Computed values

formula & case & functional & remark & formation energy (against H2(g)) [eV] \\
\hline
H(ads) on Ru(10-15) precovered by 1,3-cyclohexadiene at 1.8 molecules per nm² & 1.69 nm² cell, chd: 1,3-cyclohexadiene & RPBE//rev-vdW-DF2 & the same calculation in rev-vdW-DF2 missed its lab check on clean surfaces & -0.49 \\